Calculated properties

| Formula | Symmetry | System | Method | Result |
|---|---|---|---|---|
| TiMnTe4 | P-3m1 | at 0.5 GPa | rVV10 | electronic density of states near the Fermi level (within about 0.2 eV) 0.620 states/eV per atom; near-EF spin polarization -16.18 %; max. atomic spin moment ms 2.979 μ_B |
| Ti3NiPd2Ge3 | Amm2, orthorhombic | +3% uniaxial strain along [100] | DFT (PBEsol) | electronic density of states near the Fermi level (within about 0.2 eV) 0.620 states/eV per atom; E_strain 5.956 meV per atom; tension-positive uniaxial stress 4.332 GPa |